Crystal	Symmetry	Case	Theory	Remark	ΔE_sub [eV]
Co2ZrSi2	I4/mmm	Ga-on-Co substitution (Ga(Co)), 1 out of 10	PBEsol	-	1.69
Cu3SbS4	Pmn21	As substituting for Sb, 1 in 4	PET-MAD-S 1.6 (machine-learned potential)	-	0.22
HfZr5P6	C2/m	Ti-on-Zr substitution (Ti(Zr)) (site 3 of 3), 1 out of 15	r²SCAN	-	0.76
Ga2Al5P4As3	R3m	Se-on-P substitution (Se(P)) (site 3 of 4), 1 out of 16	HSE06	-	0.83
D022 TiAl3	I4/mmm	Hg substituting for Al (site 1 of 2), 1 in 27	PBEsol	-	1.08
Ga2O3	R3m	Si substituting for Ga (5-fold site), 1 in 14	LDA	doubtful: it includes the strain energy of another functional's geometry	-1.28
tetragonal CaSi2	-	Sr-on-Ca substitution (Sr(Ca)), 1 out of 18	HSE06	doubtful: it includes the strain energy of another functional's geometry	0.02
SrSc2Te4	P21/m	Y-on-Sr substitution (Y(Sr)), 1 out of 4	r2SCAN+rVV10+SOC	doubtful: it includes the strain energy of another functional's geometry	0.53
WAl5	P6322	Cu-on-W substitution (Cu(W)), 1 out of 6	SevenNet-l3i5 (machine-learned potential)	-	1.20
In3S4	I41/amd	Bi substituting for In (4-fold site), 1 in 12	r2SCAN+rVV10	-	1.13
Mg2PN3	Cmc21	Co-on-P substitution (Co(P)), 1 out of 6	PBEsol	-	5.16
MoNi3	P63/mmc	W-on-Mo substitution (W(Mo)), 1 out of 6	r²SCAN	-	-0.02